When Ir4AgCu in No. 38 (uniaxially strained by +2.4% along [010]) is calculated with HISS+SOC, the calculated band-gap energy is 0.00 eV.